Formula & Symmetry & Case & Theory & Remark & Result \\
\hline
orthorhombic Co1 P1 S1 (010) surface & No. 31 & film 8.7 angstroms in thickness & LDA & - & E$_{vac}$ − E$_{F}$ 5.39 eV \\
orthorhombic Mg1 Ni2 Zr1 (010) surface & No. 38 & film 6.7 angstroms in thickness & SevenNet-0 (machine-learned potential) & - & E$_{surf}$ 1.61 J m-2 \\
orthorhombic ordered InP$_{0.4}$Sb$_{0.6}$ (010) surface & No. 71 & film 8.7 angstroms in thickness & r²SCAN & - & DOS near E$_{F}$ (about ±0.2 eV) 0.570 states/eV per atom \\
hexagonal Mg3 Zr4 (0001) surface & No. 176 & film 9.9 angstroms in thickness & r²SCAN & - & avg. NN distance r$_{NN}$ 3.026 Å; slab thickness d between the centres of the outermost atoms 7.774 Å; separation of the closest pair of atoms 2.966 Å \\
orthorhombic ordered Cu$_{2}$Te$_{0.5}$Se$_{2.5}$ & No. 59 & I incorporated on the Se sublattice (I$_{Se}$) (next to 4 Cu), 1 in every 20 substituted & r²SCAN & - & DOS near E$_{F}$ (about ±0.4 eV) 0.578 states/eV per atom \\
monoclinic Ba1 Hf1 N4 W1 & No. 11 & Se incorporated on the N sublattice (Se$_{N}$) (site 1 of 3), 1 in every 16 substituted & r²SCAN & - & a 5.858 Å; lattice parameter b 5.856 Å; unit-cell parameter c 7.376 Å; average distance from the impurity site to its closest neighbour 2.492 Å; ΔV/V (per-atom volumes) 4.091 % \\
LaAg5Zn7 & C2 & - & GGA-PBEsol & - & DOS near E$_{F}$ (about ±0.4 eV) 0.463 states/eV per atom \\
triclinic ordered In$_{0.25}$Ga$_{0.75}$P$_{0.25}$Sb$_{0.75}$ (010) surface & No. 1 & film 4.3 angstroms in thickness & HSE & doubtful: it includes the strain energy of another functional's geometry & E$_{surf}$ 0.37 J m-2 \\